Calculated properties

1. hydroxylated anatase TiO2(001), with 4.7 terminal OH per nm², Cl atom (bonded to Al; accepting an H bond from O) of intact adsorbed AlMe2Cl, coverage 0.78 per nm²: r2SCAN+rVV10 (remark: the real surface's full reconstruction is left out; at best metastable, as a reacted form is lower) bond length Cl-Al 2.20 Å, hydrogen-bond length from H to its acceptor (accepted from O) 2.16 Å, height above the adsorbate-free surface's top heavy atom 1.8 Å
2. carbon diffusing along a symmetric Σ3 (112)[1-10] tilt boundary in FCC copper: RPBE (remark: the same calculation in r2SCAN missed its lab check) activation energy including any defect formation (along [1-10]) 0.48 eV, activation energy including any defect formation (along [11-1]) 1.19 eV, activation energy in the easiest direction minus the bulk's -0.57 eV, activation energy in the easiest direction minus the bulk's, plus the segregation energy -0.97 eV
3. elementary step SiI2* → SiI* + I* on the Si-terminated (10-12) surface of TaSi2 at a preadsorbed Si coverage of 15.7 nm⁻², 1.53 nm² cell: RPBE//rev-vdW-DF2 (remark: the barrier may be too high, as the path starts above the reactants' lowest state; counts from the reactant's rearranged layer; the top may be too high, as its layer is in a higher form than the reactant's; the layer is metastable; the clean surface's value is doubtful) energy of the transition state less that on the clean surface, both relative to the gas 0.24 eV
4. zirconium disilicide [Cmcm, orthorhombic], Pd diffusing by the vacancy mechanism, on Si's site, paired with a vacancy of Si, axes c < a < b, rich limits set by the pure elements or spontaneous vacancies, ignoring other compounds: optB86b-vdW on r2SCAN geometries (remark: the same calculation in r2SCAN missed its lab check; diffusion in real samples may be far faster) activation energy of diffusion with equilibrium vacancies (Zr-rich) 1.59 eV, activation energy of diffusion with equilibrium vacancies (Si-rich) 2.59 eV
5. gaseous NbF5(py)⁻, doublet, anion of: pentafluoro(pyridine)niobium: ωB97X-D3(BJ) Hirshfeld charge on the Nb atom 0.72 e, least positive Hirshfeld charge on one F atom -0.39 e, most positive Hirshfeld charge on one F atom -0.33 e, Hirshfeld charge on the pyridine ligand 0.09 e, Hirshfeld spin population on the Nb atom 0.81, lowest Hirshfeld spin population on one F atom 0.00
6. wurtzite Al0.67Sc0.33N(0001) capacitor with short-circuited Mo(110) electrodes, 8 cation planes thick, ordered alloy with zigzag chains of the rarer cation, bcc Mo strained to fit the film, single domain, with Ti in place of the metal of the electrode's first plane at its top interface, polarized toward the top interface, at the interface that the polarization points away from: r2SCAN+rVV10 (remark: not checked against measurements; an interface reacted) areal density of contacts from the film's Sc to the electrode's Mo 16.9 per nm², shortest length of contacts from the film's Sc to the electrode's Mo 2.75 Å, mean length of contacts from the film's Sc to the electrode's Mo 3.32 Å
7. hydroxylated α-Al2O3(0001) surface with 15.3 bridging OH groups per nm², O atom (in a molecule with no bond to the surface; bonded to H and C; accepting 2 H bonds from O, donating an H bond to O) of intact adsorbed BuOH, coverage 0.73 per nm²: r2SCAN ΔSCF on r2SCAN+rVV10 geometries core-level O 1s binding energy (from the vacuum level of the adsorbate-free surface, calibrated to one measured line) 536.71 eV, core-level O 1s binding-energy shift (relative to the substrate's own line) 2.47 eV, initial-state part of the O 1s shift (relative to the substrate's own line) 1.64 eV, final-state (screening) part of the O 1s shift (relative to the substrate's own line) 0.83 eV
8. TiSi2O6 (amorphous), reaction Ti-O + NH3 → Ti-NH2 + H-O of one molecule with one Ti-O bond, at one 1.79 Å bond picked as typical, with the attacked Ti bonded to 5 O, and the leaving O to 2 Ti at an angle of 120° to the bond, in the product: r2SCAN+rVV10 (remark: a learned potential made the glass; other bonds change too; the attacked bond doesn't fully break) Bader charge of the attacked Ti 2.28 e, Bader charge of the leaving O -1.21 e, Bader charge of the molecule's N -1.30 e, Bader charge of the transferred H 0.63 e
9. Ge self-diffusion along the Σ9 (221)[1-10] symmetric tilt grain boundary in diamond-cubic Ge, charge 0: DFT (r2SCAN) (remark: not checked against measurements) activation energy including any defect formation (along [1-10]) 3.22 eV, activation energy including any defect formation (along [11-4]) 3.42 eV
10. ZrCp(NMe2)3 adsorbed on fluorinated bixbyite In2O3(111), with 3.4 bridging F per nm², coverage 0.56 per nm², intact: HSE06-D3//r2SCAN+rVV10 (remark: not checked against measurements; a bond of the surface opens) adsorption energy (negative if bound) -2.72 eV
11. an As dangling bond (backed by two Ga and one As) near the interface of Al2O3 on As-terminated GaAs(001), 1.6 Å into the GaAs from interface 2, the lower As-terminated (001) face of GaAs against Al2O3, total charge 0, reaction: As-H + H′2 → As-H′ + HH′: r2SCAN+rVV10 (remark: one path at one site in one model; an end point may not be fully relaxed; more than one step, with one saddle converged; not checked against measurements) energy of the transition state relative to the neutral passivated site alone and H2 in the gas 0.81 eV
12. F interstitial in amorphous In-Ga-Zn-O (In:Ga:Zn = 1:3:6), mean over sites: HSE06 + transition-state theory with r2SCAN prefactors (remark: a learned potential made the glass; not checked against measurements; a lower hop is often missed; one hop doesn't show how mobile it is; leaves out hops that are too fast for the theory, which lowers the mean) log10 of the lowest-barrier hop's rate per second (charge -1, F moves to another place, at 100 °C) 1.3, log10 of the lowest-barrier hop's rate per second (charge -1, F moves to another place, at 250 °C) 4.7, log10 of the lowest-barrier hop's rate per second (charge -1, F moves to another place, at 400 °C) 6.5
13. a-Ga-Zn-O (cation ratio Ga:Zn = 5:1), O atom (bonded to 2 Ga and 1 Zn; 2.68 Å from the defect) at interstitial H (charge +1; as a hydroxyl; nearest metals Ga at 2.5 Å, Ga at 2.6 Å, Ga at 3.1 Å, Ga at 3.4 Å and Ga at 3.5 Å): LAK on r2SCAN geometries (remark: such values missed their lab check; a learned potential made the glass) quadrupole coupling C_Q of ¹⁷O 4.30 MHz
14. Fe(110) with an adatom, reaction Fe* + 2 HCl(g) + 2 NH3(g) → FeCl2(NH3)2(g) + H2(g) at the added Fe atom (originally bonded to 4 Fe), 1.44 nm² cell: rev-vdW-DF2//r2SCAN+rVV10 (remark: not checked against measurements) overall reaction energy per atom removed -1.75 eV
15. bare β-Ga2O3 (010) surface, N atom (in NH2; bonded to 2 H, and to 2 Ga of the surface) of the adsorbed product of the step NH3 → NH2* + H* (NH3 dissociates at a bond to H), coverage 0.73 per nm²: r2SCAN ΔSCF on r2SCAN+rVV10 geometries (remark: not checked against measurements; the surface is metastable, as it has a lower form; the product may have lower forms) core-level N 1s binding-energy shift (relative to N bonded to 3 H in gaseous NH3) -0.22 eV, initial-state part of the N 1s shift (relative to N bonded to 3 H in gaseous NH3) 2.53 eV, final-state (screening) part of the N 1s shift (relative to N bonded to 3 H in gaseous NH3) -2.75 eV
16. Ru_2 cluster on OH/H-terminated Si(100)-(2×1) (one OH and one H per dimer, all OH on the same side of the dimer row), lowest form found, including any reaction with the surface: r2SCAN+rVV10 (remark: this method missed its lab check; may include a change of the surface itself; an atom lies within the surface; the lowest form lies wholly beneath the top layer; it reacts with the surface, and a lower structure may well be missing) binding energy per atom against isolated adatoms (positive if bound) 0.38 eV, energy per atom relative to the bulk metal 0.53 eV, binding energy per atom against free atoms (positive if bound) 6.14 eV
17. gaseous Ir(Me-amd)(CO), name: carbonyl(N,N'-dimethylacetamidinato)iridium: binary-encounter-Bethe (BEB) theory on G0W0 levels//ωB97X-D3(BJ) (remark: not checked against measurements) electron-impact ionization rate coefficient (Maxwellian electrons, kT = 2 eV) 2e-15 m³/s, electron-impact ionization rate coefficient (Maxwellian electrons, kT = 3 eV) 1.1e-14 m³/s, electron-impact ionization rate coefficient (Maxwellian electrons, kT = 5 eV) 5e-14 m³/s, electron-impact ionization rate coefficient (Maxwellian electrons, kT = 10 eV) 2.1e-13 m³/s
18. protonolysis reaction Rh(CH2CHCH2)(CO)2(g) + CH3CH2OH(g) → Rh(CH3CH2O)(CO)2(g) + CH3CHCH2(g): ωB97M-V//ωB97X-D3(BJ) (remark: this method missed its lab check on activation energies; the saddle lies below the separated products) activation enthalpy at 298 K (from separated reactants, singlet path) 58.6 kJ/mol
19. reaction Ti(N(CH3)2)2Cl2* → Ti(CH3NCH2)(N(CH3)2)Cl2* + H* on Al-terminated Al3Ti(110) precovered with 2.9 N(CH3)2 per nm², 1.4 nm² cell: harmonic transition-state theory on optB88-vdW//rev-vdW-DF2 (remark: the same calculation in rev-vdW-DF2 missed its lab check on clean surfaces' barriers; the program warned about an electronic state; the layer rearranges into a higher form than its reference, and a lower one may exist; may be too fast, as any rise to the separated fragments isn't counted) log10 of the reaction probability per collision from the gas (300 °C, if the layer doesn't block it) -12.0
20. gaseous Al(iPr)Cl, name: chloro(isopropyl)aluminium: binary-encounter-Bethe (BEB) theory on G0W0 levels//ωB97X-D3(BJ) (remark: not checked against measurements) electron energy at the peak of the ionization cross section 66 eV
21. 4H-silicon carbide [P63mc, hexagonal], complex of Sc incorporated on the Si sublattice and the O interstitial, 4H polytype, charge 0, spin 1/2, on the quasi-cubic site of Si, about Cs symmetry, nucleus: Si with 4 C at 1.84 to 1.93 Å, 4.8 Å from the atom with the most spin: r2SCAN on HSE06 geometries (remark: the isotropic part lacks core polarization) isotropic ²⁹Si hyperfine coupling a -8.74 MHz, axial ²⁹Si hyperfine coupling b (A∥ = a + 2b) -1.70 MHz
22. cubic SrTiO3 (Pm-3m) with Ce/(Ce+Sr) = 6.25% (1.0×10²¹ cm⁻³), periodic array of neutral dopants, at the undoped r2SCAN lattice, no spin-orbit coupling: DFT (r2SCAN) (remark: not checked against measurements; forms that distort the whole host were lower) band velocity relative to the undoped band's (corrected for the array's band folding, at the Fermi surface) 0.98, spectral weight kept by the unfolded band (at the Fermi surface) 98 %, share of the band on Ce (at the Fermi surface) 0.9 %, share of the band on the replaced atom before doping (at the Fermi surface) 0.1 %
23. silanol-terminated SiO2 (α-cristobalite, (101) face) with 4.9 single ≡Si–OH sites per nm², C atom (in C7H19HfN2O; bonded to 3 H and N; 3.9 Å above the adsorbate-free surface's top heavy atom) of the adsorbed product of the step O-Hf(NEtMe)3* + MeOH → O-Hf(NEtMe)2(OMe)* + HNEtMe (earlier: Hf(NEtMe)4 binds at O-H and loses NEtMe as HNEtMe), coverage 0.61 per nm²: HSE06 ΔSCF on r2SCAN+rVV10 geometries (remark: not checked against measurements; the product may have lower forms) core-level C 1s binding-energy shift (relative to C bonded to 3 H and N in gaseous Hf(NEtMe)4, a mean over 4 such atoms) -0.22 eV
24. tantalum hemicarbide [P-3m1, trigonal], migration of the N interstitial, in the fastest direction, within the (001) plane, under 1 bar each of NH3 and H2, as if the solution stayed dilute and no compound formed: RPBE + harmonic transition-state theory on rescaled r2SCAN geometries and vibrations (remark: not checked against measurements; one saddle of the network is mostly a move of host atoms, with an assumed prefactor; beyond the dilute limit, so only a formal value) log10 of the permeability in atoms/(m s) (100 °C) -6.1, log10 of the permeability in atoms/(m s) (400 °C) 7.1, log10 of the permeability in atoms/(m s) (800 °C) 13.4
25. diffusion of the pair of substitutional Ge and a vacancy on Al sites along the coincidence interface of Al3Sc(111) with O-terminated α-quartz SiO2(0001), matched at 3:4 surface cells, rotated by 30°, SiO2 strained by 1.7% and 1.7%: RPBE (remark: the same calculation in r2SCAN missed its lab check; an idealized interface; a lower structure may exist) segregation energy from the same defect in bulk Al3Sc (negative if bound) -2.17 eV
26. low-density a-InGaZnO4 (ρ = 5.53 g/cm³), O atom (neighbours Ga at 1.86 Å (which has 4 O), Zn at 2.01 Å (3 O), Zn at 2.04 Å (4 O), In at 2.56 Å (6 O); 2.45 Å from the defect) at an O vacancy (charge +2; the missing O was bonded to 2 Ga and 2 Zn; nearest metals Zn at 2.1 Å, Ga at 2.3 Å, Ga at 2.4 Å, Zn at 2.4 Å and Ga at 2.9 Å), 1 eV broadening, energy scale calibrated to ZnO's measured peak: r2SCAN with a full core hole (remark: such values missed their lab check; a learned potential made the glass) onset of the O K-edge absorption (where the cross-section reaches 0.25 Mb) 531.58 eV, centroid of the O K-edge absorption (over 528 to 548 eV) 538.39 eV, peak energy of the O K-edge absorption (1st of 2 peaks) 534.4 eV, peak energy of the O K-edge absorption (2nd of 2 peaks) 539.2 eV
27. NH3-assisted hydrolysis of the Ge–Ge bond in the germanium cluster model Ge(GeH3)2(OH)-GeH3 in aqueous solution, 3 further explicit waters, etchant at 1 mol/L, associative path: LC-ωPBE-D3(BJ)/SMD//B3LYP-D4 (remark: this method missed its lab check; ωB97M-V's barriers for Ge and SiGe are far above those from measured etch rates) Gibbs energy barrier at 25 °C (largest rise from the reactants or any minimum reached first) 119.8 kJ/mol, log10 of the Eyring rate per bond in s⁻¹ (25 °C, 1 mol/L of etchant) -8.2
28. otherwise clean Si(001) 2×1, reaction F* + H* → HF(g) (recombinative desorption) at neighbouring atoms of two dimers in one row (Si-F and Ge-H), 2.36 nm² cell: HSE06-D3(BJ)//r2SCAN+rVV10 (remark: not checked against measurements; the reference surface relaxed to a lower form) reaction energy (to the separated products) 2.34 eV, reaction energy (to the adsorbed products, before desorption) 2.27 eV, desorption energy of the gaseous product 0.07 eV
29. the product complex of the gas-phase protolysis Rh(EtCp)(chd) + PH3 → Rh(PH2)(chd) + EtCpH, singlet; EtCpH: 1-ethylcyclopentadiene, chd: 1,3-cyclohexadiene: PW6B95-D3(BJ)//ωB97X-D3(BJ) (remark: not checked against measurements) enthalpy at 298 K relative to the separated reactants 42.4 kJ/mol
30. monoclinic hafnia, complex of Ta incorporated on the Hf sublattice and the H interstitial, charge +1, spin 1/2, about C1 symmetry, nucleus: O with 1 Ta at 2.09 Å and 3 Hf at 2.15 to 2.26 Å, 2.09 Å from the atom with the most spin: hybrid DFT (HSE06) (remark: this charge is never the stable one) isotropic ¹⁷O hyperfine coupling a -0.49 MHz, axial ¹⁷O hyperfine coupling b (A∥ = a + 2b) -7.22 MHz, quadrupole coupling eQVzz/h of ¹⁷O -1.25 MHz, field-gradient asymmetry η 0.78, net spin on the atom (in its Voronoi cell) 0.060 electrons, net p spin on the atom (in its PAW sphere) 0.020 electrons
31. a-Ga-Zn-O (cation ratio Ga:Zn = 1:1), Ga atom (bonded to 4 O; 3.34 Å from the defect) at an O vacancy (charge 0; the missing O was bonded to 2 Ga and 1 Zn; nearest metals Zn at 1.5 Å, Ga at 1.6 Å, Ga at 2.5 Å, Zn at 3.0 Å and Ga at 3.3 Å): DFT (r2SCAN) (remark: not checked against measurements; a learned potential made the glass; with the core hole its sign may differ) initial-state Ga 1s binding-energy shift (relative to its element's mean in the defect-free film) -0.40 eV, initial-state Ga 1s binding-energy shift (relative to the same atom without the defect) -0.08 eV
32. gallium nitride, complex of Ca incorporated on the Ga sublattice and Cd incorporated on the Ga sublattice, charge +1, spin 3/2, about C1 symmetry, nucleus: Cd with 4 N at 2.12 to 2.17 Å, part of the defect, 4.01 Å from the atom with the most spin: hybrid DFT (HSE06) (remark: a state with opposed spins is lower; the ground state is unsure) net spin on the atom (in its Voronoi cell) 0.061 electrons, net s spin on the atom (in its PAW sphere) -0.030 electrons, net p spin on the atom (in its PAW sphere) 0.036 electrons, net d spin on the atom (in its PAW sphere) 0.069 electrons, net f spin on the atom (in its PAW sphere) 0.006 electrons